Calculated properties

Task: estimate the HSE06@PBE result for Y₂GeSiO₇ in Cm, monoclinic.
Answer: calculated E_g^dir 6.341 eV

Q: What does GGA-PBE give for In₂WO₆ in P4₂/mnm, tetragonal?
A: The lattice constant a is 4.877 angstrom, the c-axis lattice parameter is 9.648 angstrom, the crystallographic density D_x is 7.373 g cm⁻³, the average distance from each atom to its closest neighbor is 1.987 angstrom, the minimum first-shell distance around W is 1.933 angstrom and the distance from W to its farthest first-shell neighbor is 1.949 angstrom.

Task: estimate the GGA-PBE result for WTaC₂ in P4/mmm, tetragonal.
Answer: Θ_D (elastic) 552.6 K

Task: estimate the PET-OMAD-S (machine-learned potential) result for In₂PAs in P-4m2, tetragonal (sheared by +1.2% between the [110] and [001] axes).
Answer: frequency of the lowest Γ-point optical mode (negative values denote imaginary frequencies) 57.80 1/cm

Task: estimate the MACE-MPA-0 (machine-learned potential) result for SrCaTa₂O₆ in I-42m, tetragonal.
Answer: V/N 13 Å³/atom

Task: estimate the GGA-PBEsol result for InNaO in P4/mmm, tetragonal.
Answer: lattice constant a 3.348 angstrom, c-axis lattice parameter 4.446 angstrom, crystallographic density D_x 5.127 g cm⁻³, average distance from each atom to its closest neighbor 2.271 angstrom, minimum first-shell distance around In 2.223 angstrom and distance from In to its farthest first-shell neighbor 2.223 angstrom

Task: estimate the LDA result for WMoS₄ in P-6m2, hexagonal ((0001)-plane biaxial strain: +1%).
Answer: V/N 17 Å³/atom

Q: What does GGA-PBE give for MgMn5S3Se3 in P3m1?
A: The enthalpy of formation is -0.6 eV per atom.